compound  case  theory  remark  result
low-density a-InGaZnO4 (ρ = 5.24 g/cm³)  Ga atom (neighbours O at 1.82, 1.84, 1.87 and 1.89 Å; nearest metal Ga at 3.14 Å; 4.43 Å from the defect) at an O vacancy (charge +1; the missing O was bonded to 1 In, 1 Ga and 1 Zn; nearest metals Ga at 1.6 Å, Zn at 2.4 Å, In at 3.3 Å, Zn at 3.3 Å and Zn at 3.4 Å)  HSE06 on r2SCAN geometries  a learned potential made the glass; this form is never the stable one in HSE06  spin-up minus spin-down s-electron count in the atomic PAW sphere 0.004 electrons; p component of the local spin magnetization in the PAW sphere 0.004 electrons; on-site d spin population (PAW sphere) 0.001 electrons
non-crystalline Ga-Zn oxide of metal composition Ga:Zn = 1:1  Ga atom (neighbours O at 1.82, 1.84, 1.84 and 1.88 Å; nearest metal Zn at 3.01 Å; 4.8 Å from the defect) at an O vacancy (charge +1; the missing O was bonded to 2 Ga and 1 Zn; nearest metals Ga at 1.8 Å, Zn at 2.2 Å, Ga at 2.9 Å, Zn at 2.9 Å and Ga at 3.2 Å)  HSE06 on r2SCAN geometries  a learned potential made the glass; this form is never the stable one in HSE06  spin-up minus spin-down s-electron count in the atomic PAW sphere 0.002 electrons; p component of the local spin magnetization in the PAW sphere 0.003 electrons; on-site d spin population (PAW sphere) 0.001 electrons
amorphous phase of In-Ga-Zn-O with 2:1:1 cation stoichiometry  In atom (neighbours O at 2.13, 2.15, 2.16, 2.17, 2.21 and 2.56 Å; nearest metal Ga at 3.03 Å; 4.56 Å from the defect) at an O vacancy (charge +1; the missing O was bonded to 1 In, 1 Ga and 1 Zn; nearest metals Ga at 1.6 Å, In at 2.3 Å, Zn at 2.6 Å, Ga at 3.4 Å and Zn at 3.5 Å)  LAK on r2SCAN geometries  a learned potential made the glass; this form is never the stable one in HSE06  spin-up minus spin-down s-electron count in the atomic PAW sphere 0.001 electrons; p component of the local spin magnetization in the PAW sphere 0.000 electrons; on-site d spin population (PAW sphere) 0.000 electrons
non-crystalline Ga-Zn oxide of metal composition Ga:Zn = 2:1  Zn atom (neighbours O at 1.95, 1.95, 1.99 and 2.03 Å; nearest metal Ga at 2.93 Å; 2.83 Å from the defect) at interstitial H (charge 0; as H on metal; nearest metals Zn at 1.8 Å, Zn at 1.9 Å, Zn at 2.8 Å, Zn at 3.1 Å and Ga at 3.3 Å)  DFT-r2SCAN  a learned potential made the glass; this form is never the stable one in HSE06  spin-up minus spin-down s-electron count in the atomic PAW sphere -0.001 electrons; p component of the local spin magnetization in the PAW sphere -0.001 electrons; on-site d spin population (PAW sphere) 0.001 electrons
non-crystalline Ga-Zn oxide of metal composition Ga:Zn = 5:1  Ga atom (neighbours O at 1.86, 1.87 and 1.87 Å; nearest metal Ga at 2.94 Å; 1.53 Å from the defect) with the most spin in its sphere at an O vacancy (charge +1; the missing O was bonded to 2 Ga and 1 Zn; nearest metals Ga at 1.5 Å, Zn at 2.3 Å, Ga at 2.4 Å, Ga at 3.0 Å and Zn at 3.5 Å)  DFT-r2SCAN  a learned potential made the glass; this form is never the stable one in HSE06  spin-up minus spin-down s-electron count in the atomic PAW sphere 0.144 electrons; p component of the local spin magnetization in the PAW sphere 0.138 electrons; on-site d spin population (PAW sphere) 0.001 electrons
amorphous phase of In-Ga-Zn-O with 1:2:1 cation stoichiometry  O atom (neighbours Zn at 1.96 Å (which has 5 O), In at 2.06 Å (4 O), In at 2.10 Å (6 O); 3.04 Å from the defect) at an O vacancy holding one H (charge 0; as H on metal; the missing O was bonded to 2 In and 1 Ga; nearest metals Zn at 1.7 Å, Ga at 1.9 Å, In at 2.4 Å, In at 2.5 Å and In at 3.8 Å)  LAK on r2SCAN geometries  a learned potential made the glass; it may ionize in a larger cell; this form is never the stable one in HSE06  spin-up minus spin-down s-electron count in the atomic PAW sphere 0.002 electrons; p component of the local spin magnetization in the PAW sphere 0.028 electrons
non-crystalline In-Ga oxide of metal composition In:Ga = 2:1  O atom (neighbours In at 2.06 Å (which has 5 O), In at 2.20 Å (6 O), In at 2.27 Å (6 O); 3.36 Å from the defect) at an O vacancy (charge +1; the missing O was bonded to 4 In; nearest metals In at 2.1 Å, In at 2.1 Å, In at 2.4 Å, In at 2.4 Å and Ga at 3.8 Å)  LAK on r2SCAN geometries  a learned potential made the glass; it may ionize in a larger cell  spin-up minus spin-down s-electron count in the atomic PAW sphere 0.004 electrons; p component of the local spin magnetization in the PAW sphere 0.057 electrons
amorphous phase of In-Ga-Zn-O with 1:3:6 cation stoichiometry  H atom (neighbours Zn at 1.74 Å (which has 3 O), Zn at 1.75 Å (3 O); nearest O at 2.42 and 2.45 Å) with the most spin in its sphere at interstitial H (charge 0; as H on metal; nearest metals Zn at 1.7 Å, Zn at 1.7 Å, Ga at 2.8 Å, Zn at 2.8 Å and Zn at 3.1 Å)  HSE06 on r2SCAN geometries  a learned potential made the glass; the structure isn't a minimum in HSE06; this form is never the stable one in HSE06  spin-up minus spin-down s-electron count in the atomic PAW sphere 0.210 electrons